Simulation summary

| Compound | Space group | System | Theory | Remark | Result |
|---|---|---|---|---|---|
| BaGe | Cmcm, no. 63 | at the lattice parameters of BaPb | revPBE | - | density of states N(E) averaged over approximately EF ± 0.2 eV 0.328 states/eV per atom; mean carrier speed at the Fermi energy 4.693 10⁵ m/s |
| S2SeTi3 | P-6m2, no. 187 | +1% [0001] uniaxial strain, lateral dimensions fixed | rSCAN | doubtful | density of states N(E) averaged over approximately EF ± 0.2 eV 0.185 states/eV per atom |
| Cd2Rh | P4/mmm, no. 123 | (001) biaxial strain, ε = +0.8% | PBE | - | density of states N(E) averaged over approximately EF ± 0.2 eV 0.370 states/eV per atom; mean carrier speed at the Fermi energy 7.269 10⁵ m/s |
| B2Nb2Ta | P4/mbm, no. 127 | (001) biaxial strain, ε = +1.5% | vdW-DF-C09 | - | density of states N(E) averaged over approximately EF ± 0.2 eV 0.290 states/eV per atom |